Simulation summary

Compound; Symmetry; Case; Method; Remark; Result
rhombohedral KMg2Cd2As3; R-3m, No. 166; -; DFT (LDA); -; ΔE_f -0.46 eV/atom
trigonal Ni2In3; P-3m1, No. 164; under biaxial strain of +2% in the (11-20) plane, other dimensions fixed; PET-OMAD-S (machine-learned potential); -; frequency of the lowest Γ-point optical mode (negative values denote imaginary frequencies) 99.56 1/cm
hexagonal Zr3IrGa5; P-62m, No. 189; -; DFT-r2SCAN; -; ΔE_f -0.75 eV/atom
tetragonal AsNbO4; I41/a, No. 88; -; r²SCAN+rVV10; -; average volume per atom 11.1 Å^3/atom
hexagonal Mg2CaBN3; P63/mmc, No. 194; -; DFT-r2SCAN; -; ΔE_f -0.97 eV/atom
CdGa2PbAs4; I-42m; -; MACE-MPA-0 (machine-learned potential); -; frequency of the lowest Γ-point optical mode (negative values denote imaginary frequencies) 46.34 1/cm
BeAl2SiAs4; I-42m; -; DFT-PBEsol; -; "c13 54.29 GPa; c33 125.2 GPa; c44 59.00 GPa; ν_VRH 0.245; longitudinal acoustic velocity (polycrystalline average) 5.951 km/s; isotropic aggregate V_S 3.458 km/s"
tetragonal MnPtO4; I41md, No. 109; -; DFT-PBEsol; without LO-TO splitting; highest Γ-point phonon frequency 773 1/cm